{"compound": "InGaZnO4 (space group R3m) doped with 1.4×10²¹ cm⁻³ Ce on 11.1% of the Ga sites", "system": "ordered uncharged dopants in a crystal with separate gallium and zinc layers, r2SCAN-optimized lattice of the undoped material, spin-orbit effects ignored", "method": "r2SCAN", "remark": "not checked against measurements; dopant states pin the Fermi level, so the carrier count is an estimate", "mean energy of the lowest majority-spin Ce f level in the conduction band (above the valence band edge) [eV]": 2.48, "bottom of the lowest majority-spin Ce f level in the conduction band (above the valence band edge) [eV]": 2.36, "top of the lowest majority-spin Ce f level in the conduction band (above the valence band edge) [eV]": 2.53, "filling of the lowest majority-spin Ce f level in the conduction band [%]": 91, "share on Ce of the lowest majority-spin Ce f level in the conduction band [%]": 83}
{"compound": "5-atom Cu cluster on β-Si3N4(0001) with 6.0 Si-H and 6.0 NH per nm²", "method": "r2SCAN+rVV10", "remark": "this method missed its lab check; reactions weren't searched for, so a lower one may exist", "energy of a surface-bond-breaking form relative to the ground-state intact form [eV]": -0.30}
{"compound": "SiClOC(CH3)(CHC(CH3)(O))(ads) on PtSi(011) with Si surface termination (axis convention b < a < c)", "method": "optB88-vdW//rev-vdW-DF2", "remark": "the same calculation in rev-vdW-DF2 missed its lab check", "formation energy with gas-phase CH4, H2O, SiH4, HCl and H2 molecules as reference [eV]": 1.27}
{"compound": "gas-phase reaction Cr(OAc)3 → Cr(OAc)2 + OAc", "method": "a collision-limit estimate on ωB97M-V//PBE0-D3(BJ)", "remark": "not checked against measurements", "upper bound on log10(k∞/s⁻¹) at 200 °C": -18.7, "upper bound on log10(k∞/s⁻¹) at 300 °C": -12.0, "upper bound on log10(k∞/s⁻¹) at 400 °C": -7.3}
{"compound": "amorphous InGaZnO4 with a low mass density of 5.24 g cm⁻³", "system": "Ga atom (neighbours O at 1.81, 1.85, 1.86 and 1.87 Å; nearest metal Zn at 2.99 Å; 2.36 Å from the defect) at interstitial H (charge +1; as a hydroxyl; nearest metals Ga at 2.4 Å, Zn at 2.4 Å, In at 3.1 Å, Ga at 3.3 Å and Ga at 3.3 Å)", "method": "r2SCAN ΔSCF", "remark": "not checked against measurements; a learned potential made the glass; without the cell's charged background, about 0.2 eV higher per unit of positive charge", "ΔBE(Ga 2p) relative to the Ga mean in the defect-free film [eV]": -0.03}
{"compound": "gaseous Ir(EtCp)2⁺", "system": "cation of: bis(ethylcyclopentadienyl)iridium", "method": "ωB97M-V//ωB97X-D3(BJ)", "ground-state 2S + 1 value": 1}
{"compound": "WOF/t-WSi2(112) (Si-terminated)", "method": "r2SCAN+rVV10//rev-vdW-DF2", "remark": "the same calculation in rev-vdW-DF2 missed its lab check", "adsorption energy, with more negative values meaning stronger binding [eV]": -6.12, "formation energy ΔEf with respect to solid tungsten and gaseous HF, H2O and H2 [eV]": -2.01}
{"compound": "perovskite SrTiO3 with 2 interstitial H and 1 Sr vacancy in 8 formula units", "system": "lowest arrangement found, stress-free, space group Pm, pseudocubic axes a ≤ b ≤ c, single domain at 0 K and fixed strain", "method": "PBEsol", "remark": "the same calculation in r2SCAN+rVV10 missed its lab check; the cell is polar, so this may be a frozen ferroelectric's response; omits the quantum motion that keeps real SrTiO3 non-polar", "secant permittivity along b between ±1 MV/cm": 110, "b-axis polarization induced by an electric field of 1 MV/cm [μC/cm²]": 9.64, "stored energy density at 1 MV/cm along the b axis [J/cm³]": 3.75}
{"compound": "hydrogenated amorphous silicon-carbon alloy (a-SiC:H) with 42 at.% H (model composition Si40C44H60)", "system": "one CO molecule, at rest in the deepest energy well of a single cell, centered 2.28 Å from the closest atom of the undisturbed matrix, with a closest contact of 2.24 Å between C and H", "method": "r2SCAN+rVV10", "remark": "the glass is a bond-switching model; for the intact gas, which may also react with the glass", "maximum guest harmonic frequency in the frozen-host approximation [cm-1]": 2140, "2nd highest harmonic normal-mode frequency of the gas species with the glass network fixed [cm-1]": 210, "rigid-host harmonic frequency ω of guest mode 3 (in descending order of frequency) [cm-1]": 180, "4th highest harmonic normal-mode frequency of the gas species with the glass network fixed [cm-1]": 160, "5th highest harmonic normal-mode frequency of the gas species with the glass network fixed [cm-1]": 110, "6th highest harmonic normal-mode frequency of the gas species with the glass network fixed [cm-1]": 90}
{"compound": "Ru(CH3C(CH2)CH3)Cl3* → RuCl3* + CH3C(CH2)CH3* on the Al-terminated RuAl(100) surface", "method": "harmonic transition-state theory on RPBE//rev-vdW-DF2", "remark": "a bond is so stretched that an adsorbate may be little more than its pieces; only an estimate, as no saddle converged", "log10(k_rev/s⁻¹) at 300 °C, per site at unit coverages": 11.3}
{"compound": "gaseous MoSF", "system": "name: fluorosulfidomolybdenum", "method": "ωB97M-V without VV10//ωB97X-D3(BJ)", "permanent dipole moment [D]": 1.73}
{"compound": "surface reaction CH3NCH_ads → CH3N_ads + CH_ads on CoSi2(111), Si termination", "method": "harmonic transition-state theory on optB88-vdW//rev-vdW-DF2", "remark": "the same calculation in rev-vdW-DF2 missed its lab check on barriers", "base-10 logarithm of the forward reaction rate constant in s⁻¹ at 200 °C": -1.9, "base-10 logarithm of the forward reaction rate constant in s⁻¹ at 300 °C": 0.7, "base-10 logarithm of the forward reaction rate constant in s⁻¹ at 400 °C": 2.5, "log10(k_rev/s⁻¹) at 300 °C, per site at unit coverages": 9.7}